Computed values

r²SCAN+rVV10 gives the reaction SiH4(g) → SiH3* + H* (dissociative adsorption) at the two atoms of one dimer (bare Si and bare Si) on adsorbate-free Si(001)-(2×1) with one Sn atom immediately below the reaction site (2.36 nm² supercell) an interatomic distance of the newly created Si-Si bond in the reaction product of 2.34 Å and a H-Si internuclear distance across the new bond in the optimized product structure of 1.49 Å.